Simulation summary

rev-vdW-DF2 run on ordered W0.25Mo0.75O3 (space group Cm, No. 8), free-standing 2D crystal, 1 layer finished: formation energy = -2.08 eV per atom
GGA-PBEsol run on In2N4ScY (space group P4/mmm, No. 123), neutral Y-on-Sc antisite, 32-atom cell finished: density of states within about 0.4 eV of the Fermi level = 0.021 states/eV per atom
GGA-PBEsol run on As2BaCu2 (space group I4/mmm, No. 139), Co-on-Cu substitution, 1 in 10 finished: density of states within about 0.4 eV of the Fermi level = 0.471 states/eV per atom
r2SCAN meta-GGA run on Ag2GaSn (space group P-6m2), (11-20) surface, 4.8 Å film finished: density of states within about 0.2 eV of the Fermi level = 0.415 states/eV per atom
DFT-LDA run on O6Sn5Zn (space group Pm, No. 6), free-standing 2D crystal, 2 layers (remark: doubtful) finished: ionization energy = 4.60 eV
SevenNet-l3i5 (machine-learned potential) run on AsGaPTl (space group R3m, No. 160) finished: formation energy = -0.09 eV per atom
DFT-LDA run on TaTi3Si4 (space group Pmmm) (remark: doubtful: it includes the strain energy of another functional's geometry) finished: formation energy = -0.54 eV per atom
GGA-PBEsol run on N3Ti2Zr (space group P-3m1, No. 164), Hf-on-Zr substitution, 1 in 4 finished: lattice constant a = 3.063 Å, lattice constant c = 7.469 Å, mean distance from the doped site to its 6 nearest neighbours = 2.208 Å, change in volume per atom = -0.299 %
HSE06@PBE run on ordered Mg0.5Cd0.5O (space group P4/mmm, No. 123), (110) face, 11.5 Å film finished: calculated band gap = 1.75 eV
HSE06@PBE run on Ge2InS5Sb (space group P3m1, No. 156), free-standing 2D crystal, 1 layer finished: calculated band gap = 1.25 eV
revTPSS run on hexagonal LiO (space group P63/mmc), S substituting for O, 1 in 16 (remark: doubtful: it includes the strain energy of another functional's geometry) finished: substitution energy = 1.66 eV
GGA-PBEsol run on AuIrMn2 (space group P4/mmm, No. 123), (110) face, 4.0 Å film (remark: not the ground state) finished: magnetic moment = 2.12 μB per atom
GGA-PBEsol run on AgGaSeTe (space group Cm, No. 8), (010) face, 4.0 Å film (remark: doubtful: the cells may differ in a second way, such as a distortion that only some of them made, so their differences needn't come from the stated change) finished: work function = 4.38 eV
PET-OMat-S (machine-learned potential) run on LiNa2Ni3O6 (space group P-1, No. 2) finished: volume = 9.7 Å³ per atom
TPSS run on Li3NbTe4 (space group P-43m) finished: hole mass (harmonic mean over directions) = 1.248 m_e
HSE06 hybrid DFT run on zinc-blende NSc, (110) face, 10.3 Å film finished: ionization energy = 4.18 eV